Computed values

| formula | symmetry | case | functional | remark | on-site force constant of Nb along the softest direction [eV/Å²] | on-site force constant of Nb along the intermediate principal axis [eV/Å²] | on-site IFC of Nb (stiffest axis) [eV/Å²] |
|---|---|---|---|---|---|---|---|
| zinc-blende GaAs | F-43m | Nb on Ga's site, charge +1, 1 unpaired electron | HSE06 | from a small supercell, whose images affect the defect strongly | 13.6 | 13.6 | 15.5 |